We ran HSE06 ΔSCF on r2SCAN geometries on a pair made of In on the Zn site and N on the Se site in zinc-blende ZnSe (No. 216) (charge 0, atom: Zn with 1 N at 1.99 Å and 3 Se at 2.51 to 2.54 Å, 2.0 Å from the defect) (remark: such values missed their lab check, which had only other elements) and found that its core-level Zn 2p binding-energy shift (relative to the perfect crystal) is -0.26 eV. We ran r2SCAN ΔSCF on a Zn atom (neighbours O at 1.92, 1.96, 2.00 and 2.08 Å; nearest metal Zn at 2.99 Å) in amorphous Ga-Zn oxide (Ga:Zn = 1:5) (defect-free, quenched sample 6) (remark: not checked against measurements; a learned potential made the glass) and found that its core-level Zn 2p binding-energy shift (relative to its element's mean in the defect-free film) is -0.16 eV. When a Zn atom (neighbours O at 1.92, 1.97, 1.97 and 2.12 Å; nearest metal Ga at 2.79 Å) in Ga-Zn-O in the amorphous phase (Ga:Zn at. ratio 1:2) (melt-quench model no. 6, without defects) is calculated with LAK ΔSCF on r2SCAN geometries (remark: not checked against measurements; a learned potential made the glass), the core-level Zn 2p binding-energy shift (relative to its element's mean in the defect-free film) is -0.09 eV. When a Zn atom (neighbours O at 1.87, 1.89 and 2.02 Å; nearest metal Zn at 2.65 Å; 2.58 Å from the defect) at interstitial H (charge +1; as a hydroxyl; nearest metals Zn at 2.2 Å, Ga at 2.3 Å, Zn at 2.4 Å, Zn at 2.6 Å and Ga at 2.6 Å) in Ga-Zn-O in the amorphous phase (Ga:Zn at. ratio 1:1) is calculated with HSE06 ΔSCF on r2SCAN geometries (remark: not checked against measurements; a learned potential made the glass; without the cell's charged background, about 0.2 eV higher per unit of positive charge), the core-level Zn 2p binding-energy shift (relative to its element's mean in the defect-free film) is 0.94 eV. When the nearest metal to an H on metal at interstitial H (charge -1) in amorphous Ga-Zn oxide (Ga:Zn = 5:1) is calculated with r2SCAN ΔSCF (remark: not checked against measurements; a learned potential made the glass; without the cell's charged background, about 0.2 eV higher per unit of positive charge; some sites include a lasting rearrangement of the glass; most sites probably have a lower form), the core-level Zn 2p binding-energy shift (relative to its element's mean in the defect-free film, lowest of 6 sites where that is Zn) is -0.28 eV and the core-level Zn 2p binding-energy shift (relative to its element's mean in the defect-free film, highest of 6 sites where that is Zn) is 0.58 eV. When a Zn atom (neighbours O at 1.91, 1.96 and 2.13 Å; H at 1.79 Å; nearest metal Zn at 2.67 Å; 1.79 Å from the defect) at an O vacancy holding one H (charge -1; as H on metal; the missing O was bonded to 1 In and 3 Zn; nearest metals Zn at 1.8 Å, Zn at 2.0 Å, Zn at 2.2 Å, In at 2.7 Å and Zn at 3.0 Å) in In-Zn-O in the amorphous phase (In:Zn at. ratio 1:5) is calculated with LAK ΔSCF on r2SCAN geometries (remark: not checked against measurements; a learned potential made the glass; it may ionize in a larger cell; metals trap two of the electrons, and in HSE06 such forms are almost never as stable as charge +1; includes a lasting rearrangement of the glass; without the cell's charged background, about 0.2 eV higher per unit of positive charge), the core-level Zn 2p binding-energy shift (relative to its element's mean in the defect-free film) is 0.52 eV. We ran LAK ΔSCF on r2SCAN geometries on a Zn atom (neighbours O at 1.85, 1.93, 2.03 and 2.15 Å; nearest metal Ga at 2.71 Å; 2.89 Å from the defect) at interstitial H (charge +1; as a hydroxyl; nearest metals In at 2.7 Å, Zn at 2.9 Å, In at 3.0 Å, Zn at 3.0 Å and In at 3.0 Å) in In-Ga-Zn oxide (amorphous, 2:2:1 metal atomic ratio) (remark: not checked against measurements; a learned potential made the glass; includes a lasting rearrangement of the glass; without the cell's charged background, about 0.2 eV higher per unit of positive charge) and found that its core-level Zn 2p binding-energy shift (relative to its element's mean in the defect-free film) is 0.44 eV. When a Zn atom (neighbours O at 1.81, 1.86 and 2.01 Å; nearest metal In at 2.82 Å; 2.73 Å from the defect) at an O vacancy (charge +2; the missing O was bonded to 1 Ga and 2 Zn; nearest metals Zn at 2.0 Å, Ga at 2.4 Å, Zn at 2.7 Å, Zn at 2.8 Å and Ga at 3.3 Å) in In-Ga-Zn oxide (amorphous, 2:1:3 metal atomic ratio) is calculated with r2SCAN ΔSCF (remark: not checked against measurements; a learned potential made the glass; includes a lasting rearrangement of the glass; without the cell's charged background, about 0.2 eV higher per unit of positive charge), the core-level Zn 2p binding-energy shift (relative to its element's mean in the defect-free film) is 0.49 eV. When a Zn atom (neighbours O at 2.00, 2.07, 2.15 and 2.34 Å; H at 1.64 Å; nearest metal In at 3.02 Å; 1.64 Å from the defect) at an O vacancy holding one H (charge -1; as H on metal; the missing O was bonded to 1 In and 3 Zn; nearest metals Zn at 1.7 Å, In at 1.8 Å, Zn at 2.2 Å, Zn at 2.5 Å and Zn at 3.5 Å) in amorphous In-Ga-Zn oxide (In:Ga:Zn = 1:1:2) is calculated with LAK ΔSCF on r2SCAN geometries (remark: not checked against measurements; a learned potential made the glass; it may ionize in a larger cell; metals trap two of the electrons, and in HSE06 such forms are almost never as stable as charge +1; without the cell's charged background, about 0.2 eV higher per unit of positive charge), the core-level Zn 2p binding-energy shift (relative to its element's mean in the defect-free film) is 0.08 eV. When a Zn atom (neighbours O at 1.92, 1.95 and 2.02 Å; H at 1.80 and 1.89 Å; nearest metal Ga at 3.11 Å; 1.79 Å from the defect) at an O vacancy holding two H (charge 0; as two H on metals; the missing O was bonded to 1 In, 1 Ga and 1 Zn; nearest metals Zn at 1.8 Å, Ga at 2.1 Å, In at 2.6 Å, Ga at 3.1 Å and Ga at 3.2 Å) in In-Ga-Zn oxide (amorphous, 1:2:1 metal atomic ratio) is calculated with r2SCAN ΔSCF (remark: not checked against measurements; a learned potential made the glass), the core-level Zn 2p binding-energy shift (relative to its element's mean in the defect-free film) is -0.06 eV. When a Zn atom (with a share of the trapped electrons; neighbours O at 1.92, 2.03 and 2.11 Å; nearest metal In at 2.56 Å; 1.76 Å from the defect) at an O vacancy with one H 3.7 Å away (charge -1; as H on metal; the missing O was bonded to 2 In and 2 Zn; the metals nearest to the vacant site are Zn at 1.8 Å, In at 2.0 Å, Zn at 2.3 Å, In at 2.7 Å and In at 3.4 Å) in In-Ga-Zn oxide (amorphous, 5:1:6 metal atomic ratio) is calculated with r2SCAN ΔSCF (remark: not checked against measurements; a learned potential made the glass; it may ionize in a larger cell; metals trap two of the electrons, and in HSE06 such forms are almost never as stable as charge +1; without the cell's charged background, about 0.2 eV higher per unit of positive charge), the core-level Zn 2p binding-energy shift (relative to its element's mean in the defect-free film) is -0.18 eV. We ran HSE06 ΔSCF on a Zn atom (bonded to 4 O at 1.94 to 2.14 Å; 2.8 Å from the defect's centre; 0.4 Å into the amorphous InGaZn4O7 from the interface) at an O vacancy with added F (charge +1; 1.0 Å into the amorphous InGaZn4O7 from the interface) in a stack of all-amorphous Al2O3-on-InGaZn4O7 stack (remark: atoms' shifts narrowly missed their lab check; one small model of the interface; includes a wider rearrangement of the stack) and found that its core-level Zn 2p binding-energy shift (relative to the same atom without the defect) is 0.84 eV. When a Zn atom (neighbours O at 1.86 and 1.97 Å; H at 1.57 Å; nearest metal Ga at 2.99 Å; 1.57 Å from the defect) at an O vacancy with one H 3.7 Å away (charge -1; as H on metal; the missing O was bonded to 1 In and 2 Zn; the metals nearest to the vacant site are In at 1.7 Å, Zn at 1.8 Å, Zn at 1.9 Å, Zn at 2.5 Å and Zn at 3.2 Å) in low-density amorphous InGaZnO4 (5.24 g/cm³) is calculated with HSE06 ΔSCF on r2SCAN geometries (remark: not checked against measurements; a learned potential made the glass; metals trap two of the electrons, and in HSE06 such forms are almost never as stable as charge +1; without the cell's charged background, about 0.2 eV higher per unit of positive charge), the core-level Zn 2p binding-energy shift (relative to its element's mean in the defect-free film) is 0.55 eV. When a Zn atom (neighbours O at 1.94, 2.04 and 2.05 Å; H at 1.61 Å; nearest metal Zn at 3.05 Å; 1.61 Å from the defect) at two interstitial H from a split H2 (charge 0; as one H on metal and a hydroxyl; the metals nearest to either H are Zn at 1.6 Å, Zn at 2.4 Å, Zn at 2.4 Å, Zn at 2.5 Å and In at 2.6 Å) in In-Zn-O in the amorphous phase (In:Zn at. ratio 1:2) is calculated with LAK ΔSCF on r2SCAN geometries (remark: not checked against measurements; a learned potential made the glass), the core-level Zn 2p binding-energy shift (relative to its element's mean in the defect-free film) is -0.24 eV. When a Zn atom (neighbours O at 1.91, 1.93, 1.93 and 2.04 Å; nearest metal In at 2.76 Å) in In-Zn-O in the amorphous phase (In:Zn at. ratio 5:1) (melt-quench model no. 4, without defects) is calculated with LAK ΔSCF on r2SCAN geometries (remark: not checked against measurements; a learned potential made the glass), the core-level Zn 2p binding-energy shift (relative to its element's mean in the defect-free film) is -0.04 eV. When a Zn atom (bonded to 4 O at 1.93 to 2.18 Å; 5.1 Å from the defect's centre; 2.1 Å into the amorphous SiO2 from the interface) at an O vacancy with added H (charge +3; 3.0 Å into the amorphous InGaZnO4 from the interface) in a stack of all-amorphous SiO2-on-InGaZnO4 stack is calculated with PBEsol ΔSCF on HSE06 geometries (remark: atoms' shifts narrowly missed their lab check; one small model of the interface; includes a wider rearrangement of the stack; an unsure alignment; atoms move off their sites; the passivant doesn't stay bonded at the defect; a final state kept from drawing electrons into an empty level; includes this model's interface dipole), the core-level Zn 2p binding-energy shift (relative to the mean line inside the amorphous InGaZnO4 without the defect) is 2.35 eV, the initial-state part of the Zn 2p shift (relative to the mean line inside the amorphous InGaZnO4 without the defect) is 1.84 eV and the final-state (screening) part of the Zn 2p shift (relative to the mean line inside the amorphous InGaZnO4 without the defect) is 0.51 eV.